Simulation summary

mercury platinum telluride HgPtTe (space group F-43m) by r²SCAN+rVV10 -> energy of formation -0.04 eV/atom
NbSn (space group P6/mmm), spin-orbit: if heavy by the Boltzmann equation for a metal (on r²SCAN's electron-phonon coupling, with PBEsol's spin-orbit correction) -> phonon-limited resistivity at 300 K in r2SCAN, with any correction for spin-orbit coupling 46.97 μΩ cm, phonon-limited resistivity at 300 K along the best direction 35.15 μΩ cm, ratio of the highest to the lowest resistivity by direction 4.08, mean free path of electrons at 300 K in r2SCAN, with any correction for spin-orbit coupling 4.6 nm, Drude lifetime of the electrons at 300 K in r2SCAN, with any correction for spin-orbit coupling 10.1 fs
sodium barium sulfide Na2BaS2 (space group P-3m1) by HSE06 -> volume 27.0 Å³/atom
Ni7O10Se (space group R-3m) by r²SCAN+U -> volume 9.9 Å³/atom
LiCu intermetallic (space group P6/mmm) by r2SCAN -> energy of formation 0.09 eV/atom
KInHf2N4 (space group R-3m), (0001) surface by r2SCAN (remark: may be polar) -> surface energy 1.94 J/m2
KB3S5 (space group P1) by r²SCAN+rVV10 -> energy above competing phases -10 meV/atom
BeAu2SiS4 (space group I222) by r2SCAN -> bulk modulus 27 GPa
titanium tantalum oxide TiTaO4 (space group Pc) by r²SCAN+U -> calculated band gap 1.37 eV
scandium sulfide Sc3S4 (space group C2/m) by r²SCAN+rVV10 -> net moment 0.00 μB/atom
Nb2HfON4 (space group Cmc21) by Meep, on r²SCAN with the gap of HSE06 -> wire-grid extinction ratio at 248 nm 51.0 dB, wire-grid transmittance at 248 nm 41 %
Hf4Ru7As6 (space group P21/m) by r2SCAN -> density 11.07 g/cm³, energy above competing phases 90 meV/atom, cohesive energy 5.72 eV/atom, states at Fermi level 0.20 per eV per atom